Simulation summary

DFT-PBEsol gives N2TaTi (space group P-6, No. 174) an E_form of -1.51 eV atom⁻¹.
PET-OMAD-S (machine-learned potential) predicts that As3Ge5 (space group Pm-3m, No. 221) has an E_form of 0.09 eV atom⁻¹.
RPBE gives BiSbZr6 (space group P-6m2, No. 187) an E_form of -0.25 eV atom⁻¹.
AM05 predicts that IN2ScV2 (space group P-6m2, No. 187) has an E_form of -0.90 eV atom⁻¹.
AM05 predicts that N2VZr (space group P4/mmm, No. 123) (remark: doubtful: it includes the strain energy of another functional's geometry) has an E_form of -1.53 eV atom⁻¹.
DFT-PBE predicts that iridarsenite (As2Ir) (space group P21/c, No. 14) has an E_form of -0.42 eV atom⁻¹.
vdW-DF predicts that CGeSi14 (space group P-4m2, No. 115) (remark: doubtful: it includes the strain energy of another functional's geometry) has an E_form of 0.11 eV atom⁻¹.
PET-MAD-S 1.6 (machine-learned potential) predicts that Cu6SnSi (space group Pmm2) has an E_form of 0.00 eV atom⁻¹.
DFT-PBE predicts that Zn2TiMnO6 (space group P4/mmm) has an E_form of -1.50 eV atom⁻¹.
DFT (LDA) predicts that SrFe2PbO6 (space group P4/mmm) has an E_form of -1.93 eV atom⁻¹.
DFT (LDA) gives Hg6S7Zn (space group I-4m2, No. 119) an E_form of -0.33 eV atom⁻¹.
SevenNet-0 (machine-learned potential) gives BaO9Sr2Ti3 (space group P-3m1, No. 164) an E_form of -3.16 eV atom⁻¹.
DFT-PBE gives AlLa3O6 (space group R-3, No. 148) an E_form of -3.26 eV atom⁻¹.
DFT-PBE gives ordered Si0.5Ge0.5 (space group P-3m1, No. 164) an E_form of 0.05 eV atom⁻¹.
DFT (LDA) gives ReSe4Sn (space group P2/m, No. 10) (remark: doubtful: it includes the strain energy of another functional's geometry) an E_form of -0.18 eV atom⁻¹.
PET-OMat-S (machine-learned potential) predicts that C6Si5Ta (space group P3m1, No. 156) has an E_form of -0.13 eV atom⁻¹.
MACE-MPA-0 (machine-learned potential) predicts that As2MgO6 (space group Cmmm, No. 65) has an E_form of -1.62 eV atom⁻¹.
SCAN gives GeN2Zn (space group R3m, No. 160) (remark: doubtful: it includes the strain energy of another functional's geometry) an E_form of -0.11 eV atom⁻¹.
PET-OMat-S (machine-learned potential) predicts that CGe2PbSi2 (space group Imm2, No. 44) (remark: doubtful: it relaxed to a cell whose proportions differ from the given one's by over 8%) has an E_form of 0.42 eV atom⁻¹.
DFT-PBE predicts that ordered Ta0.25Nb0.75Sb (space group Cm, No. 8) has an E_form of -0.11 eV atom⁻¹.
DFT-PBE gives Na2AuAlCl6 (space group P4/mmm) (remark: doubtful: it includes the strain energy of another functional's geometry) an E_form of -1.24 eV atom⁻¹.
PET-OMat-S (machine-learned potential) predicts that C3Ge3NbSi5 (space group P3m1, No. 156) has an E_form of 0.17 eV atom⁻¹.
DFT-PBE predicts that AlIn5Pd3 (space group P3m1, No. 156) (remark: doubtful: it includes the strain energy of another functional's geometry) has an E_form of -0.33 eV atom⁻¹.
SevenNet-l3i5 (machine-learned potential) predicts that AsIn8N7 (space group Cm, No. 8) has an E_form of 0.11 eV atom⁻¹.
MACE-MPA-0 (machine-learned potential) predicts that Co2PtRuSi8 (space group P2/m, No. 10) has an E_form of -0.43 eV atom⁻¹.
MACE-MPA-0+D3(BJ) (machine-learned potential) predicts that Ga5N6Sc (space group R3, No. 146) has an E_form of -0.80 eV atom⁻¹.
MACE-MPA-0 (machine-learned potential) gives CuRh (space group R-3m, No. 166) an E_form of 0.06 eV atom⁻¹.
MACE-MPA-0 (machine-learned potential) gives beta-Ni3Sb (space group Fm-3m) an E_form of -0.11 eV atom⁻¹. Experimentally, Ni3Sb (δ, Pmmn) has a formation enthalpy of -75.3 kJ/mol.
r²SCAN+rVV10 predicts that In3GaSb4 (space group P-43m) (remark: doubtful: it includes the strain energy of another functional's geometry) has an E_form of -0.18 eV atom⁻¹.
DFT (r2SCAN) gives ordered W0.5Mo0.5GeSi (space group P4mm, No. 99) an E_form of -0.16 eV atom⁻¹.
DFT-PBEsol gives Bi3O14PSi2 (space group P1, No. 1) an E_form of -1.53 eV atom⁻¹.
SevenNet-l3i5 (machine-learned potential) predicts that CMoW (space group I-4m2, No. 119) has an E_form of -0.05 eV atom⁻¹.